Simulation summary

Calculations on Rb$_{2}$IBrF$_{2}$ in Cmcm with rSCAN (remark: doubtful: it includes the strain energy of another functional's geometry) yield a mixing energy relative to RbBrF and RbIF in the I4/mmm structure of -13.69 meV atom⁻¹.